Simulation summary

r²SCAN+rVV10 gives the ligand transfer F* + SiCl4 → Cl* + SiFCl3, which hands Cl to a top Al atom (originally bonded to 3 O and 3 F) on fluorine-passivated α-Al2O3(0001) with 15.3 fluorine atoms per nm² (1.37 nm² surface cell) a QTAIM charge of the reacting Al atom in the transition state of 2.62 e, a QTAIM charge of the reacting F atom in the transition state of -0.90 e, a QTAIM charge of the reacting Si atom in the transition state of 3.02 e and a QTAIM charge of the reacting Cl atom in the transition state of -0.74 e.